Computed values

| Compound | Symmetry | Case | Theory | Remark | Result |
|---|---|---|---|---|---|
| monoclinic HfO2 | P21/c | La on Hf's site next to W on Hf's site, charge -2, spin 3/2, about C1 symmetry | r²SCAN on HSE06 geometries | - | total net spin on hafnium atoms 0.14 electrons; total net spin on lanthanum atoms 0.01 electrons; total net spin on oxygen atoms 0.67 electrons; total net spin on tungsten atoms 2.18 electrons |
| HfZrO4 | No. 7 | defect pair of a tantalum dopant on a hafnium site and a silicon dopant on a hafnium site (Ta_{Hf}–Si_{Hf}), polar orthorhombic phase, alternating Hf/Zr (001) layers, charge state 0, S = 1/2, approximately C1 symmetry | DD-PBE0 on HSE06 geometries | this charge is never the stable one | total net spin on hafnium atoms 0.02 electrons; total net spin on oxygen atoms 0.23 electrons; total net spin on silicon atoms 0.00 electrons; total net spin on tantalum atoms 0.66 electrons; total net spin on zirconium atoms 0.09 electrons |